Calculations on 2H-CuGaO₂ with r2SCAN yield a static dielectric constant of 9.8.

Calculations on NbPt2 (space group Immm) (at 300 K) with r2SCAN yield a median free path (heat carriers) of 15 nm, a median speed (heat carriers) of 2.1 km/s and a median lifetime (heat carriers) of 9.7 ps.

Calculations on Na2MnCr2Se6 (space group C2/m) with r2SCAN yield a rms displacement along one axis at 0 K (Na) of 0.075 Å, a rms displacement along one axis at 0 K (Mn) of 0.043 Å, a rms displacement along one axis at 0 K (Cr) of 0.043 Å and a rms displacement along one axis at 0 K (Se) of 0.042 Å.

Calculations on enargite-type Cu₃PSe₄ with r2SCAN yield a static dielectric constant of 13.8.

With r2SCAN + spin-orbit coupling, we obtain for electrons in SrCaMgAs2 (space group Cmc21) a Seebeck coefficient at 600 K (doping 1e+18 per cm³) of -488 μV/K, a Seebeck coefficient at 600 K (doping 1e+19 per cm³) of -293 μV/K, a Seebeck coefficient at 600 K (doping 1e+20 per cm³) of -123 μV/K and a Seebeck coefficient at 600 K (doping 1e+21 per cm³) of -52 μV/K.

Calculations on YNiGa4 (space group Cmcm) with r2SCAN yield a highest phonon frequency of 281 cm-1, a mean phonon frequency of 151 cm-1, a Debye temperature of the mean phonon frequency of 289 K, a widest phonon gap of 0 cm-1, a zero point energy of 28.0 meV/atom and an isochoric specific heat at 298 K of 0.334 J/(g K).

Calculations on As₄Hf₂Ni₂Pd₂Ti (space group #6) with r2SCAN + spin-orbit coupling (remark: The undoped crystal's own electrons and holes change the coefficient by 10 μV/K or more up to 10²⁰ per cm³ at 300 K, up to 10²¹ at 600 K and up to 10²¹ at 900 K, and the second set's often at heavier doping and lower temperature too. Those values, of which some even have their sign reversed, hang on the overlap, and on giving electrons and holes the same relaxation time. r2SCAN can close a real gap. HSE06 gives these bands no gap) yield a undoped Seebeck coefficient (best conducting, 300 K) of 3 μV/K, a undoped Seebeck coefficient (best conducting, 600 K) of 25 μV/K, a undoped Seebeck coefficient (best conducting, 900 K) of 34 μV/K, a undoped Seebeck coefficient (second, 300 K) of -10 μV/K, a undoped Seebeck coefficient (second, 600 K) of -34 μV/K and a undoped Seebeck coefficient (second, 900 K) of -41 μV/K.

With r2SCAN, we obtain for AgBa₂O₆Pt (space group #87) (at T = 300 K) a lattice thermal conductivity of 1.7 W/(m K), an isotopically pure lattice thermal conductivity of 1.7 W/(m K), a lattice thermal conductivity in 100 nm grains of 1.5 W/(m K), a lattice thermal diffusivity of 0.70 mm²/s, an isochoric heat capacity of 2.47 MJ/(m³ K) and a heat capacity weighted anharmonic linewidth percent of frequency of 7.4.

With r2SCAN, we obtain for KMg(NH)(NH2) (space group Pnma) a rms displacement at 298 K (K, a) of 0.177 Å, a rms displacement at 298 K (K, b) of 0.145 Å, a rms displacement at 298 K (K, c) of 0.182 Å, a rms displacement at 298 K (Mg, a) of 0.123 Å, a rms displacement at 298 K (Mg, b) of 0.099 Å and a rms displacement at 298 K (Mg, c) of 0.123 Å.

With HSE06 + spin-orbit coupling, we obtain for valence-band holes in vacancy-ordered double perovskite Br₆Rb₂Ti a Seebeck coefficient at 600 K (doping 1e+18 per cm³) of 736 μV/K, a Seebeck coefficient at 600 K (doping 1e+19 per cm³) of 538 μV/K, a Seebeck coefficient at 600 K (doping 1e+20 per cm³) of 344 μV/K and a Seebeck coefficient at 600 K (doping 1e+21 per cm³) of 167 μV/K.

With HSE06 + spin-orbit coupling, we obtain for valence-band holes in AlInSb₂ (space group #122) a highest power factor over relaxation time (300 K) of 5.0 ×10¹⁰ W/(m K² s), a highest power factor over relaxation time (600 K) of 15 ×10¹⁰ W/(m K² s) and a highest power factor over relaxation time (900 K) of 30 ×10¹⁰ W/(m K² s).

With r2SCAN, we obtain for NaCr5Se8 (space group C2/m) (remark: has imaginary modes; without LO-TO splitting) a highest zone-center phonon frequency of 306 cm⁻¹.